Simulation summary

With transition-state theory on optB88-vdW//r²SCAN+rVV10 (no better than guessing on published processes), we obtain for the initial uptake of MoO2Cl2 after the inhibitor (dimethylamino)trimethylsilane (100 Pa; a layer with a one-molecule gap in each cell wherever it stays) on bare Mo(110) surface relative to amorphous HfO2 with 6.7 OH nm⁻² (gas-phase precursor at a pressure of 10 Pa) (remark: r2SCAN+rVV10 missed its lab check on sticking probabilities; first steps on ideal surfaces, not a film's selectivity; one patch of a glass that a learned potential made; this approach missed its lab check on selectivity; uptake on Mo(110) may be too high) a log10 of the Mo(110)/HfO2 uptake rate ratio at 250 °C of 0.0.